DFT results

At the DFT-LDA level, CsYHgBr₆ (#149) (at 1 GPa) shows a volume of 34.2 A^3/atom.